DFT results

amorphous InGaZnO4 with a low mass density of 4.75 g cm⁻³, In atom (bonded to 5 O at 2.01 to 2.34 Å), quenched structure 6, no defects | LAK on r²SCAN geometries (remark: such values missed their lab check, which had only other elements; a learned potential made the glass) | quadrupole coupling C_Q of ¹¹⁵In: -221 MHz